Calculations on a 2D form of HfSn2S3Se3 (space group R3, rhombohedral) (1L) with rVV10 yield an electron band mass of 0.36 mₑ.
Calculations on potassium on the zirconium site in orthorhombic CaZrO3 (space group Pnma, orthorhombic) (1-in-8 replacement) with DFT (LDA) (remark: doubtful: it includes the strain energy of another functional's geometry) yield an energy of substitution of 13.76 eV.